First-principles data

Cu3Au-type Pt3Sn(111) surface, 6.9 Å thin film by r2SCAN+SOC => surface energy 1.38 J/m²
CaCuBi (space group Pnma), (010) surface, 11.5 Å film by SevenNet-0 (machine-learned potential) => surface energy 0.55 J/m²
CrRu5Al4(101) surface (space group P4/mmm), 11.6 Å thin film by GGA-PBEsol => surface energy 2.95 J/m²
NbMo2(110) surface (space group I4/mmm), 13.4 Å thin film by BLYP (remark: doubtful: it includes the strain energy of another functional's geometry) => surface energy 2.11 J/m²
Ga3N2P(100) surface (space group Imm2), 6.8 Å thin film by LDA (remark: doubtful: it includes the strain energy of another functional's geometry) => surface energy 1.21 J/m²
Sr2PdAg(110) surface (space group Fm-3m), 5.3 Å thin film by HISS (remark: doubtful: it includes the strain energy of another functional's geometry) => surface energy 0.43 J/m²
TiZn (space group P4/mmm), (101) surface, 18.0 Å film by GGA-PBEsol => surface energy 1.98 J/m²
PdPtGe(100) surface (space group P4/nmm), 9.6 Å thin film by MS-B86bl (remark: doubtful: it includes the strain energy of another functional's geometry) => surface energy 1.34 J/m²
HgZn2O3(010) surface (space group Fdd2), 10.2 Å thin film by r²SCAN => surface energy 0.66 J/m²
W2CoNi (space group C2/m), (010) surface, 4.2 Å film by GGA-PBEsol => surface energy 2.78 J/m²
YWB4(010) surface (space group Pbam), 17.4 Å thin film by r²SCAN => surface energy 2.69 J/m²
LiTaCoAl(110) surface (space group F-43m), 12.5 Å thin film by r²SCAN => surface energy 2.35 J/m²
CaZn2AlSi (space group Imm2), (100) surface, 12.0 Å film by HSE (remark: doubtful: it includes the strain energy of another functional's geometry) => surface energy 0.99 J/m²
TaCo2B4(001) surface (space group Immm), 6.2 Å thin film by PET-OMat-S (machine-learned potential) => surface energy 2.37 J/m²
Y3FeAl3Sn2 (space group P-62m), (10-10) surface, 6.2 Å film by mBEEF (remark: doubtful: it includes the strain energy of another functional's geometry) => surface energy 1.12 J/m²
MgLa2O4(110) surface (space group Cmce), 5.0 Å thin film by PET-OMat-S (machine-learned potential) => surface energy 0.93 J/m²
TiCo6Sn6(10-11) surface (space group P6/mmm), 12.0 Å thin film by r²SCAN (remark: doubtful) => surface energy 0.98 J/m²
ilmenite nickel titanium trioxide(11-20) surface (space group R-3), 10.0 Å thin film by GGA-PBEsol (remark: not the ground state) => surface energy 1.44 J/m²
Y3GaSe2(010) surface (space group Immm), 14.4 Å thin film by HSEsol (remark: doubtful: it includes the strain energy of another functional's geometry) => surface energy 0.78 J/m²
HgSbP(11-20) surface (space group P3m1), 3.8 Å thin film by HSE (remark: doubtful: it includes the strain energy of another functional's geometry) => surface energy 0.09 J/m²
Na2AgCl3(001) surface (space group Immm), 11.7 Å thin film by r²SCAN => surface energy 0.37 J/m²
Ti3FeN(110) surface (space group Cmcm), 8.6 Å thin film by PET-OMat-S (machine-learned potential) => surface energy 2.12 J/m²
CsRb4Br5(110) surface (space group I4/mmm), 13.9 Å thin film by GGA-PBEsol => surface energy 0.09 J/m²
pentacopper silicide(10-10) surface (space group P-62m), 7.6 Å thin film by GGA-PBEsol => surface energy 1.72 J/m²